| Compound | Symmetry | System | Theory | Remark | Result |
|---|---|---|---|---|---|
| cubic AlRu | Pm-3m | suspended (111)-oriented film, 0.78 nm in thickness,, 9 atomic layers thick, Al-terminated top and bottom, top side covered with 6.5 ordered O adatoms per nm², current in the [1-21] direction at 300 K | RPBE on rescaled r2SCAN geometries | not checked against measurements | G_ball/W (ΔEF = -0.2 eV) 5.90 G₀/nm; G_ball/W (ΔEF = -0.1 eV) 5.13 G₀/nm; G_ball/W (ΔEF = +0.1 eV) 5.35 G₀/nm; G_ball/W (ΔEF = +0.2 eV) 5.81 G₀/nm |
| Ir | Fm-3m | free-standing 3.11 nm thick (111) film, 14 atomic layers, with 7.8 O atoms/nm² adsorbed in an ordered layer on the top face, 300 K, current along [1-21] | PBEsol on rescaled r2SCAN geometries | not checked against measurements | G_ball/W (ΔEF = -0.2 eV) 59.0 G₀/nm; G_ball/W (ΔEF = -0.1 eV) 59.3 G₀/nm; G_ball/W (ΔEF = +0.1 eV) 58.2 G₀/nm; G_ball/W (ΔEF = +0.2 eV) 58.5 G₀/nm |
| cubic Mo | Im-3m | suspended (100)-oriented film, 1.42 nm in thickness,, number of atomic layers: 9, T: 300 K, transport axis: [001] | PBEsol + non-self-consistent spin-orbit coupling on rescaled r2SCAN geometries | not checked against measurements | G_ball/W (ΔEF = -0.2 eV) 14.9 G₀/nm; G_ball/W (ΔEF = -0.1 eV) 15.1 G₀/nm; G_ball/W (ΔEF = +0.1 eV) 17.9 G₀/nm; G_ball/W (ΔEF = +0.2 eV) 17.4 G₀/nm |
| Pt | Fm-3m | free-standing 0.78 nm thick (100) film, 4 atomic layers, 300 K, current along [001] | DFT-PBEsol | not checked against measurements | conductance per unit width in the ballistic limit 15.4 G₀/nm; ballistic electrical conductance divided by cross-section area 1.52 ×10¹⁵ S/m²; ballistic conductance per area normalized to the bulk value 0.696; σ/σ_bulk (same constant τ) 0.516 |
| cubic Cu | Fm-3m | suspended (100)-oriented film, 0.72 nm in thickness,, number of atomic layers: 4, T: 300 K, transport axis: [011] | PBEsol on rescaled r2SCAN geometries | not checked against measurements | conductance per unit width in the ballistic limit 11.4 G₀/nm; ballistic electrical conductance divided by cross-section area 1.23 ×10¹⁵ S/m²; ballistic conductance per area normalized to the bulk value 1.04; σ/σ_bulk (same constant τ) 0.932 |
| tetragonal TiAl3 | I4/mmm | suspended (001)-oriented film, 1.07 nm in thickness,, D022 structure, 5 atomic layers, both faces Al-terminated, 300 K, current along [110] | PBEsol on rescaled r2SCAN geometries | not checked against measurements | conductance per unit width in the ballistic limit 5.56 G₀/nm; ballistic electrical conductance divided by cross-section area 0.403 ×10¹⁵ S/m²; ballistic conductance per area normalized to the bulk value 0.823; σ/σ_bulk (same constant τ) 0.558 |
| cubic CoSi2 | Fm-3m | suspended (100)-oriented film, 0.71 nm in thickness,, 5 atomic layers thick, Si-terminated top and bottom, top side covered with 7.1 ordered H adatoms per nm², current in the [001] direction at 300 K | RPBE on rescaled r2SCAN geometries | not checked against measurements | conductance per unit width in the ballistic limit 6.80 G₀/nm; ballistic electrical conductance divided by cross-section area 0.734 ×10¹⁵ S/m²; ballistic conductance per area normalized to the bulk value 0.932; σ/σ_bulk (same constant τ) 0.745; ballistic conductance ratio G/G_clean (same crystallographic direction) 0.988 |
| hexagonal Co | P63/mmc | suspended (10-10)-oriented film, 0.43 nm in thickness,, 4 atomic layers thick, both Co surface layers 0.71 Å above the subsurface layer as cut, current in the [0001] direction at 300 K | r2SCAN on rescaled PBEsol geometries | not checked against measurements | conductance per unit width in the ballistic limit 5.69 G₀/nm; ballistic electrical conductance divided by cross-section area 1.03 ×10¹⁵ S/m²; ballistic conductance per area normalized to the bulk value 0.752; σ/σ_bulk (same constant τ) 0.815; majority-spin ballistic conductance fraction G_maj/(G_maj + G_min) 45 % |
| cubic TiN | Fm-3m | suspended (100)-oriented film, 0.64 nm in thickness,, 3-atomic-layer slab, ordered Cl adsorption on the top side at a coverage of 5.6 × 10¹⁴ atoms/cm², conduction along [001] at 300 K | RPBE on rescaled r2SCAN geometries | not checked against measurements | G_ball/W (ΔEF = -0.2 eV) 6.73 G₀/nm; G_ball/W (ΔEF = -0.1 eV) 6.69 G₀/nm; G_ball/W (ΔEF = +0.1 eV) 6.87 G₀/nm; G_ball/W (ΔEF = +0.2 eV) 7.98 G₀/nm |
| cubic Ta | Im-3m | suspended (110)-oriented film, 0.7 nm in thickness,, 3-atomic-layer slab, ordered Cl adsorption on the top side at a coverage of 6.5 × 10¹⁴ atoms/cm², conduction along [1-1-1] at 300 K | PBEsol on rescaled r2SCAN geometries | not checked against measurements | G_ball/W (ΔEF = -0.2 eV) 9.35 G₀/nm; G_ball/W (ΔEF = -0.1 eV) 9.15 G₀/nm; G_ball/W (ΔEF = +0.1 eV) 9.04 G₀/nm; G_ball/W (ΔEF = +0.2 eV) 9.40 G₀/nm |
| hexagonal MoP | P-6m2 | suspended (0001)-oriented film, 1.75 nm in thickness,, 11 atomic layers thick, Mo-terminated top and bottom, current in the [1-100] direction at 300 K | DFT-r2SCAN | not checked against measurements | G_ball/W (ΔEF = -0.2 eV) 14.3 G₀/nm; G_ball/W (ΔEF = -0.1 eV) 12.9 G₀/nm; G_ball/W (ΔEF = +0.1 eV) 11.8 G₀/nm; G_ball/W (ΔEF = +0.2 eV) 12.3 G₀/nm |
| cubic Nb | Im-3m | suspended (100)-oriented film, 2.99 nm in thickness,, number of atomic layers: 18, T: 300 K, transport axis: [001] | RPBE on rescaled r2SCAN geometries | not checked against measurements | conductance per unit width in the ballistic limit 54.5 G₀/nm; ballistic electrical conductance divided by cross-section area 1.40 ×10¹⁵ S/m²; ballistic conductance per area normalized to the bulk value 0.741; σ/σ_bulk (same constant τ) 0.622 |